Calculated properties

According to HISS, a Va_Hf center in ferroelectric orthorhombic HfO2 (total spin moment of 1 μB in the -3 charge state and 0 μB in the -4 charge state, with a metastable structure in the -4 charge state) (remark: one charge is never the lowest (negative U); such values missed their lab check) has a relaxation energy (charge -3, from the geometry of charge -4) of 1.69 eV, a Huang Rhys factor (charge -3, from the geometry of charge -4) of 51, an effective phonon energy (charge -3, along the -3/-4 configuration coordinate) of 30 meV, a relaxation energy (charge -4, from the geometry of charge -3) of 1.78 eV, a Huang Rhys factor (charge -4, from the geometry of charge -3) of 51 and an effective phonon energy (charge -4, along the -3/-4 configuration coordinate) of 31 meV.

According to DFT-PBEsol, face-centered cubic Rh (r2SCAN-relaxed structure) has a product ρλ of resistivity and mean free path (constant mean free path) of 3.25 ×10⁻¹⁶ Ω m².